Computed values

r²SCAN+rVV10 gives a free-standing (010) film of 6 cation layers cut from polar orthorhombic (Pca21) HfO2 (polar axis c, with 1 HCl taken up on each face per 26 Å² cell) (remark: not checked against measurements) an interlayer separation Δz between cation planes 1 and 2 (plane 1 at the surface, two-face average) of 2.292 angstrom, an interlayer separation Δz between cation planes 2 and 3 (plane 1 at the surface, two-face average) of 2.689 angstrom and an interlayer separation Δz between cation planes 3 and 4 (plane 1 at the surface, two-face average) of 2.316 angstrom.
r²SCAN+rVV10 gives an M-phase (P21/c) ZrO₂ (010) film with 5 layers of metal ions and vacuum on both sides (clean surface) (remark: not checked against measurements; it may have no barrier to the lower form; only metastable) a separation of cation layers 1 and 2 (layer 1 at the face with the higher vacuum level) of 2.410 angstrom, a separation of cation layers 2 and 3 (layer 1 at the face with the higher vacuum level) of 2.661 angstrom, a separation of cation layers 3 and 4 (layer 1 at the face with the higher vacuum level) of 2.620 angstrom and a separation of cation layers 4 and 5 (layer 1 at the face with the higher vacuum level) of 2.626 angstrom.
r²SCAN+rVV10 gives a free-standing (011) film of 8 cation layers cut from polar orthorhombic (Pca21) Hf0.5Zr0.5O2 (polar axis c, Hf and Zr in alternate planes, with 1 × (F⁻ added on the positive face and O replaced by F on the negative face) per 37 Å² cell) (remark: not checked against measurements) an interlayer spacing between cation layers 1 and 2 (numbered from the positively polarized surface) of 1.394 angstrom, an interlayer spacing between cation layers 2 and 3 (numbered from the positively polarized surface) of 1.975 angstrom, an interlayer spacing between cation layers 3 and 4 (numbered from the positively polarized surface) of 1.722 angstrom, an interlayer spacing between cation layers 4 and 5 (numbered from the positively polarized surface) of 1.839 angstrom, an interlayer spacing between cation layers 5 and 6 (numbered from the positively polarized surface) of 1.738 angstrom and an interlayer spacing between cation layers 6 and 7 (numbered from the positively polarized surface) of 1.875 angstrom.